Calculated properties

r²SCAN+rVV10 with HSE06 band edges predicts that a Te antisite on the I site in monoclinic bismuth telluroiodide (BiTeI) (P2<sub>1</sub>/m, monoclinic) (remark: further charges may be stable) has a number of unpaired electrons in the 0 charge state of 1 and a number of unpaired electrons in the -1 charge state of 0.00.